Crystal  Space group  Case  Method  Remark  Result
SrRhNiGa<sub>2</sub>  I-4m2, tetragonal  -  r2SCAN  -  density of electronic states g(E) within roughly 0.2 eV on either side of the Fermi level 0.366 states/eV per atom; orientationally averaged unscreened plasma frequency 4.166 eV; basal-plane Drude plasma energy ħω_p 3.595 eV; ħω_p,c 5.120 eV; ⟨ρλ⟩ (orientational average) 19.12 10⁻¹⁶ Ω m²; product of resistivity and electron mean free path in the ab plane 24.14 10⁻¹⁶ Ω m²
CsNCO  R3m  -  PBEsol  -  calculated minimum direct energy gap 4.596 eV
FeNi<sub>2</sub>S<sub>4</sub>  C2/m, monoclinic  using the FeNi<sub>2</sub>Se<sub>4</sub> cell parameters  r2SCAN  -  density of electronic states g(E) within roughly 0.2 eV on either side of the Fermi level 0.526 states/eV per atom; spin polarization around the Fermi energy 66.30 %; maximum local spin moment 3.349 μ_B
Mg3Sc4Ta  P4/mmm  -  PBEsol  -  B<sub>0</sub> 59 GPa
ScSbO<sub>4</sub>  Cmmm, orthorhombic  -  PBEsol  -  B<sub>0</sub> 184 GPa
Zr<sub>2</sub>Co<sub>2</sub>FeNi  C2/m, monoclinic  using the Zr<sub>2</sub>Co<sub>2</sub>NiPd cell parameters  PBEsol  -  minimum optical phonon frequency ω<sub>min</sub> at the Γ point (imaginary modes negative) 97.92 cm^-1
Hf<sub>3</sub>Zn<sub>2</sub>Sn  P4/mmm, tetragonal  -  PET-OMat-S (machine-learned potential)  without LO-TO splitting  highest optical phonon frequency at Γ 176 cm^-1
AuAgCl<sub>6</sub>  P312, trigonal  -  HSE06  -  calculated electronic band gap 0.78 eV
PNO<sub>2</sub>F<sub>6</sub>  Cmmm, orthorhombic  -  rVV10  without LO-TO splitting  highest optical phonon frequency at Γ 2320 cm^-1
TaCuAl  P-62m, hexagonal  -  MS1  -  density of electronic states g(E) within roughly 0.2 eV on either side of the Fermi level 0.504 states/eV per atom
HfSeTe  P3m1  +3% biaxial strain in the (0001) plane, other dimensions held  optB88-vdW  -  minimum optical phonon frequency ω<sub>min</sub> at the Γ point (imaginary modes negative) 79.73 cm^-1
HgSiF<sub>6</sub> (mercury(II) hexafluorosilicate)  R-3, rhombohedral  -  r2SCAN  -  minimum optical phonon frequency ω<sub>min</sub> at the Γ point (imaginary modes negative) 112.2 cm^-1
Tl<sub>2</sub>SiSe<sub>3</sub>  P-1, triclinic  (001) in-plane biaxial strain of -2.4%, no out-of-plane cell relaxation  PBEsol  -  minimum optical phonon frequency ω<sub>min</sub> at the Γ point (imaginary modes negative) 25.57 cm^-1
Ti<sub>3</sub>C  Cmcm, orthorhombic  -  r2SCAN  -  density of electronic states g(E) within roughly 0.2 eV on either side of the Fermi level 0.822 states/eV per atom
Mg<sub>2</sub>ZnP<sub>2</sub>  P3m1, trigonal  -  PBEsol  without LO-TO splitting  highest optical phonon frequency at Γ 359 cm^-1
PtAu<sub>2</sub>  P-3m1, trigonal  -  vdW-DF-C09  -  minimum optical phonon frequency ω<sub>min</sub> at the Γ point (imaginary modes negative) 51.96 cm^-1